Simulation summary

* CHCNCH(ads) on Ru(10$\bar{1}$1): rev-vdW-DF2 nearest surface Ru distance from adsorbate C 2.02 angstrom, nearest surface Ru distance from adsorbate N 2.25 angstrom, longest C-H bond length in the adsorbate 1.11 angstrom, d_C–C of the adsorbed species 1.43 angstrom, longest C-N bond length in the adsorbate 1.38 angstrom